Computed values

compound; case; functional; remark; result
Ir(111) + 11.8 F/nm² (adsorbed on the bare surface); removal of one surface atom as IrF6(g), 0.76 nm² slab cell; RPBE//r2SCAN+rVV10; "not checked against measurements; an upper bound"; E_rem, lowest value among the sites found, any ligands sourced from the surface 3.21 eV
low-density non-crystalline InGaZnO4 (mass density 4.75 g/cm³); "O atom (bonded to 1 In, 1 Ga and 1 Zn; to 1 In, 1 Ga and 2 Zn without the defect; 1.73 Å from the defect) at interstitial H (charge -1; as a hydroxyl; nearest metals Zn at 2.4 Å, Zn at 2.4 Å, Zn at 2.5 Å, Zn at 2.5 Å and Ga at 2.6 Å)"; r2SCAN; "such values missed their lab check; a learned potential made the glass; it may ionize in a larger cell; metals trap two of the electrons, and in HSE06 such forms are almost never as stable as charge +1"; "¹⁷O quadrupole coupling C_Q (eQV_zz/h) -3.51 MHz; quadrupole asymmetry parameter η 0.45"
hydroxylated m-ZrO2(-111) slab carrying 4.5 bridging OH per nm²; reaction RuCpEt(CO)2 → Ru(C5H5)Et(CO)* + CO (RuCpEt(CO)2 = dicarbonyl(cyclopentadienyl)(ethyl)ruthenium), at a gas pressure of 10 Pa, in a 1.33 nm² simulation cell; transition-state theory on HSE06-D3(BJ)//r2SCAN+rVV10; "r2SCAN+rVV10 missed its lab check on sticking probabilities; with estimated vibrations"; decadic logarithm of the rate coefficient in s⁻¹ for reaction out of the adsorbed state at 250 °C -5.1
CC(O)CHCO* → CHC(C)O* + CO* on Rh(211); -; rev-vdW-DF2; this method missed its lab check; activation barrier relative to the adsorbed reactant 0.51 eV